With DFT (r2SCAN), we obtain for a neutral Zn vacancy (site 3 of 4) in Zn7SSe6 (space group Imm2) (28-atom cell, from the pure elements) a formation energy E_f of 3.73 eV.

Calculations on a neutral Te monovacancy in BeZn2Se2Te (space group P3m1, #156) (24 atoms per supercell, pure elements as reference) with TM (remark: doubtful: it includes the strain energy of another functional's geometry) yield a formation energy E_f of 3.82 eV.